When MoH(CO)3 adsorbed on Mo(110) is calculated with rev-vdW-DF2, the shortest bond from adsorbate Mo to surface Mo is 2.47 Å, the shortest C–Mo bond length between adsorbate and surface is 2.05 Å, the shortest O–Mo bond length between adsorbate and surface is 2.09 Å, the shortest H–Mo bond length between adsorbate and surface is 1.92 Å, the r$_{max}$(Mo–C), adsorbate-internal bonds is 2.40 Å and the r$_{max}$(C–O), adsorbate-internal bonds is 1.35 Å.